* Fe₃Al₂Ge(101̄2) slab (P6₃/mmc, hexagonal): r²SCAN surface energy 1.60 J/m2
* TlCu₄Se₃(001) slab (P4/mmm, tetragonal): r²SCAN surface energy 0.20 J/m2
* LiMgSb(111) slab (F4̄3m, cubic): r²SCAN (remark: perhaps lowered by a distortion) surface energy 0.17 J/m2
* Y2Pt3In5 (Cmc21), (061) surface: r²SCAN surface energy 1.14 J/m2
* Sm₃GaC(211) slab (Pm3̄m, cubic): r²SCAN surface energy 1.22 J/m2
* La₃AgSnSe₇(101̄1) slab (P6₃, hexagonal): r2SCAN+rVV10 (remark: may be polar) surface energy 0.78 J/m2
* SrCaYRuO₆(010) slab (Pc, monoclinic): r²SCAN surface energy 1.30 J/m2
* WMo₂O₆(111) slab (P4₂/mnm, tetragonal): r2SCAN+U+rVV10 surface energy 1.76 J/m2
* Hf₅Hg₃(112) slab (I4/mcm, tetragonal): r²SCAN surface energy 1.62 J/m2
* NbCoB₂(410) slab (Pnma, orthorhombic), treated as non-magnetic: GGA-PBEsol surface energy 3.45 J/m2
* SnNb₂(CP₃O₁₂)(PO₄)₃(101̄1) slab (R3, rhombohedral): r²SCAN (remark: may be polar) surface energy 0.73 J/m2
* ScAg₂Sn(221) slab (P4/mmm, tetragonal): r²SCAN surface energy 0.97 J/m2
* BiGa31O48 (P1), (110) surface: r²SCAN surface energy 1.23 J/m2
* Co₈Pt(001) slab (Cmcm, orthorhombic): r2SCAN+rVV10 surface energy 2.46 J/m2
* Ir3Al2C (P4132), (110) surface: r²SCAN (remark: perhaps lowered by a distortion) surface energy 1.10 J/m2
* TiV₄W(010) slab (C2/m, monoclinic): r²SCAN surface energy 2.49 J/m2